DFT results

| compound | space group | system | functional | remark | lattice thermal conductivity (LTC) along the highest-LTC direction, HSE06-BTE, 600 K [W/m·K] | isotropic average of κ$_l$ at 600 K in the absence of isotopic disorder (HSE06 Boltzmann transport calculation) [W/m·K] | BTE-calculated a-axis lattice thermal conductivity κ$_L$ at T = 600 K at the HSE06 level [W/m·K] | bb component of the lattice thermal conductivity tensor at 600 K (BTE with HSE06 force constants) [W/m·K] | c-axis κ$_l$ at T = 600 K obtained by solving the BTE at the HSE06 level [W/m·K] |
|---|---|---|---|---|---|---|---|---|---|
| TiVO$_3$ | R-3 | temperature: 600 | HSE06 | without scattering by spins | 6.89 | 6.49 | 6.28 | 6.28 | 6.89 |
| AlVO$_3$ | R3c | temperature: 600 | HSE06 | without scattering by spins | 7.55 | 7.50 | 7.55 | 7.55 | 7.40 |